DFT results

Cd2TeSe (I-42d)
functional: r2SCAN+rVV10
density: 5.71 g/cm³
energy above competing phases: 7 meV/atom
cohesive energy: 2.58 eV/atom

MnVWTe6 (P3m1), double counting: fixed, bands: r2scan, kelvin: 600
functional: r2SCAN+DMFT at 600 K with a fixed double counting, paramagnetic
paramagnet's gap by DMFT: 0.0 eV
paramagnet's largest lasting local moment along one axis by DMFT: 2.94 μB
largest instantaneous local moment along one axis by DMFT: 3.22 μB

NaFe4In2SbO12 (Pmma)
functional: r2SCANh
largest atomic moment: 3.88 μB
magnetisation: 0.00 T
lead of parallel spins over the best other order: -225 meV per magnetic atom

barium chloride (BaCl2) (P42/mnm), (100) face
functional: r2SCAN+rVV10
surface energy: 0.07 J/m²

CaAg2VO4 (P-1), no spin
functional: r2SCAN+U
volume: 14.8 Å³ per atom

Cd3Te2Se (Imm2)
functional: r2SCAN+rVV10
calculated band gap: 0.99 eV

Hf2Ni5N (Pmma)
functional: r²SCAN
magnetic moment: 0.00 μB per atom

Bi2Mn2O3Se2 (I4/mmm)
functional: r²SCAN
shear modulus: 38 GPa
Young's modulus: 99 GPa

Ba2MgIrO6 (Fm-3m)
functional: r²SCAN
largest atomic moment: 1.10 μB
magnetisation: 0.00 T
lead of parallel spins over the best other order: -66 meV per magnetic atom

MnFe3PdB4(110) (P42mc)
functional: r²SCAN
surface energy: 2.02 J/m²

V4MnCo3(321) (Im-3m)
functional: r²SCAN
surface energy: 2.97 J/m²

ScMoN3 (C2/m)
functional: r²SCAN
density: 4.73 g/cm³
cohesive energy: 5.83 eV/atom

Na2NiTi6N9 (C2/m), double counting: fixed, bands: r2scan, kelvin: 600
functional: r2SCAN+DMFT at 600 K with a fixed double counting, paramagnetic
paramagnet's gap by DMFT: 0.0 eV
paramagnet's largest lasting local moment along one axis by DMFT: 0.55 μB
largest instantaneous local moment along one axis by DMFT: 1.33 μB

K2Na2VMo3O12(001) (P4mm)
functional: r²SCAN
surface energy: 0.97 J/m²

Sr5Mo3O12 (P21/c), double counting: following, bands: r2scan, kelvin: 600
functional: r2SCAN+DMFT at 600 K, paramagnetic
paramagnet's gap by DMFT: 0.0 eV
largest instantaneous local moment along one axis by DMFT: 1.70 μB

Ti3O4 (Pmmm)
functional: r2SCAN+U
largest atomic moment: 0.85 μB
magnetisation: 0.00 T